Computed values

Crystal	Space group	System	Theory	Surface energy σ [J m⁻²]
YNbO4(001)	P2/c	7.9 Å film	DFT-PBEsol	0.99